[RPBE] CRu3Sc in Pm-3m (remark: not checked against measurements): total Fermi surface area, summed over both spins = 24.3 Å⁻², ⟨vF⟩ = 4.29 ×10⁵ m/s, g(EF), electronic density of states per atom at the Fermi level = 0.647 states/(eV atom)
[r²SCAN] β1-Cu3Al in Fm-3m (remark: not checked against measurements; the lattice has imaginary phonons at 295 K in one or more functionals): total Fermi surface area, summed over both spins = 42.6 Å⁻², ⟨vF⟩ = 12.5 ×10⁵ m/s, g(EF), electronic density of states per atom at the Fermi level = 0.256 states/(eV atom)
[TASK] LuPdIn in P-62m (remark: not checked against measurements): total Fermi surface area, summed over both spins = 19.6 Å⁻², ⟨vF⟩ = 5.99 ×10⁵ m/s, g(EF), electronic density of states per atom at the Fermi level = 0.596 states/(eV atom)
[TASK] hexagonal Laves phase Be2Re (remark: not checked against measurements): total Fermi surface area, summed over both spins = 32.1 Å⁻², ⟨vF⟩ = 6.79 ×10⁵ m/s, g(EF), electronic density of states per atom at the Fermi level = 0.316 states/(eV atom)
[r²SCAN (VASP)] Ga2LiRh in Fm-3m (remark: not checked against measurements): total Fermi surface area, summed over both spins = 37.2 Å⁻², ⟨vF⟩ = 9.61 ×10⁵ m/s, g(EF), electronic density of states per atom at the Fermi level = 0.339 states/(eV atom)
[r²SCAN + spin-orbit coupling] B2 nickel monoaluminide in Pm-3m (remark: not checked against measurements): total Fermi surface area, summed over both spins = 42.0 Å⁻², ⟨vF⟩ = 7.88 ×10⁵ m/s, g(EF), electronic density of states per atom at the Fermi level = 0.397 states/(eV atom)
[r²SCAN] tetragonal tungsten disilicide (remark: not checked against measurements): total Fermi surface area, summed over both spins = 5.94 Å⁻², ⟨vF⟩ = 7.82 ×10⁵ m/s, g(EF), electronic density of states per atom at the Fermi level = 0.0640 states/(eV atom)